Calculated properties

TiSnO4 [I-4m2], Sn-site Sb (Sb_Sn), 1/5 substitution / DFT (PBE) (remark: doubtful) / M_tot per cell 0.348 μ_B / largest single-site spin moment (m_max) 0.067 μ_B